DFT results

## ferroelectric orthorhombic HfO2, O_i, charge +1, spin 1/2, about C1 symmetry, nucleus: Hf with 7 O at 2.03 to 2.25 Å, 4.56 Å from the atom with the most spin
HSE06 hybrid DFT results
remark: this charge is never the stable one; the electron may be partly the host's own; the isotropic part lacks core polarization
¹⁷⁷Hf isotropic hyperfine parameter a_iso: 5.01 MHz
axial hyperfine constant b of hafnium-177 with A∥ = a + 2b: 0.85 MHz

## ordered Hf0.5Zr0.5O2 (space group Pc, No. 7), La_Zr, polar orthorhombic phase, Hf and Zr in alternate (001) planes, charge 0, spin 1/2, about C1 symmetry, nucleus: Hf with 7 O at 2.02 to 2.27 Å, 4.02 Å from the atom with the most spin
PBEsol on HSE06 geometries results
remark: a lower, rearranged state exists; the isotropic part lacks core polarization
¹⁷⁷Hf isotropic hyperfine parameter a_iso: 9.30 MHz
axial hyperfine constant b of hafnium-177 with A∥ = a + 2b: 5.15 MHz

## HfSiO4 (space group I41/amd), Si on Hf's site, charge -1, spin 1/2, about C1 symmetry, nucleus: Hf with 8 O at 2.07 to 2.27 Å, 6.85 Å from the atom with the most spin
r²SCAN on HSE06 geometries results
remark: the isotropic part lacks core polarization
¹⁷⁷Hf isotropic hyperfine parameter a_iso: 2.42 MHz
axial hyperfine constant b of hafnium-177 with A∥ = a + 2b: 0.12 MHz